According to r2SCAN+rVV10 with HSE06 band edges, praseodymium bromide (10-10) deposited on IGZO(11-20) (remark: 4f levels left out) has a valence band discontinuity ΔEv (positive if higher in PrBr3) of 0.0859 eV and a conduction band discontinuity ΔEc (positive if higher in PrBr3) of 1.41 eV.
According to r2SCAN+U, K2Fe2SiO6 [P43] has a maximum on-site magnetic moment of 3.70 μB, a magnetisation μ0M of 0.00 T and a lowest energy among non-FM spin configurations, referenced to FM of -210 meV per magnetic atom.
According to r2SCAN, Sc3MgO [P63/mmc] has a shear modulus of 63 GPa and a Young's modulus of 151 GPa.
At the r2SCAN with HSE06 band edges level, YSi on ZnS(001) (remark: this method failed a lab check: a barrier's change between two contacts on one III–V crystal; this method failed a lab check: a barrier's change between two nitrides or other such compounds on Si or Ge) shows an n-type Schottky barrier of 1.08 eV and a p-type Schottky barrier of 2.28 eV.
At the r2SCAN+rVV10 level, titanium nitride (100) on barium zirconate (100) shows a minimum distance across the interface d_min of 2.16 angstrom.
According to r2SCAN+rVV10, BaMoO3(100) on strontium hafnate (010) has a minimum distance across the interface d_min of 1.99 angstrom and an interfacial dipole of 1.82 eV.
According to r2SCAN, Bi2 Ca4 O9 [P-3c1] has a K0 of 110 GPa.
At the r2SCAN+rVV10 level, ML zirconium nitride chloride in contact with tantalum diselenide shows a work per unit area to rigidly separate the interface of 0.233 J/m², an interfacial spacing of 3.39 angstrom, a WF of the contact of 5.62 eV and a vacuum-level shift ΔE_vac upon sheet adsorption of -0.128 eV.